First-principles data

r²SCAN+rVV10 run on fluorinated wurtzite ZnO(10-10), with 11.9 F per nm², Hf atom (bonded to 4 Cl, and to O and F of the surface) of intact adsorbed HfCl4, coverage 0.75 per nm² (remark: the surface is metastable, as it has a lower form; at best metastable, as a reacted form is lower; a bond of the surface opens) finished: shortest Hf–Cl bond = 2.33 angstrom, Hf-Cl bond length (max) = 2.67 angstrom, Hf–O bond length to the surface = 2.08 angstrom, Hf–F bond length to the surface = 2.09 angstrom, height h above the top non-H atom of the adsorbate-free slab = 0.4 angstrom